Calculated properties

According to harmonic transition-state theory on rev-vdW-DF2, the reaction CC(O)CHC(CF3)O* → CHC(CF3)O* + CCO* on Ru(0001) (remark: this method missed its lab check on barriers) has a log10 k_fwd (s⁻¹) at 200 °C of 9.2, a log10 k_fwd (s⁻¹) at 300 °C of 10.1, a log10 k_fwd (s⁻¹) at 400 °C of 10.7 and a log10 of the reverse reaction rate per site in s⁻¹ at unit coverages and 300 °C of 3.9.